With r2SCAN+U, we obtain for Bi₂ZnTiO₆ in I4mm, tetragonal an energy of formation of -1.99 eV per atom.
With DFT (r2SCAN), we obtain for ZnAu₂O₂ in I4/mmm, tetragonal an energy of formation of -0.52 eV per atom.
Calculations on ScTi₂B₆ in P6/mmm, hexagonal with DFT (r2SCAN) yield an energy of formation of -1.05 eV per atom.
Calculations on Hf₂MoO₆ in Pbcn, orthorhombic with r2SCAN+U yield an energy of formation of -3.23 eV per atom.
Calculations on ZrNbFeCoSnTe in R3m, rhombohedral with r2SCAN+rVV10 yield an energy of formation of -0.40 eV per atom.
With DFT (r2SCAN), we obtain for V₂NS in P6₃/mmc, hexagonal an energy of formation of -1.15 eV per atom.
Calculations on 1T-PdS₂ with optB86b-vdW yield an energy of formation of -0.26 eV per atom. Experimentally, PdS2 (Pbca) has a formation enthalpy of -81.2 kJ/mol, or -0.281 eV/atom (298 K).
Calculations on LaCu2O4 in I41/a with r2SCAN+U yield an energy of formation of -1.87 eV per atom.